DFT results

With HSE, we obtain for ZnRh$_{2}$Se$_{4}$ [Fd$\bar{3}$m, no. 227] a calculated bandgap energy of 1.34 eV.
With r²SCAN, we obtain for V$_{2}$CrMnSi [R3m, no. 160] a calculated bandgap energy of 0.12 eV.